DFT results

Ni5Bi3In4 (P3m1)
functional: PET-OMat-S (machine-learned potential)
lowest zone-center optical phonon frequency (negative if imaginary): 25.46 cm^-1

SnGe2SiTe8 (P-4)
functional: HSE06 hybrid DFT
theoretical lowest direct bandgap: 0.707 eV
median energy of optical excitations: 3.382 eV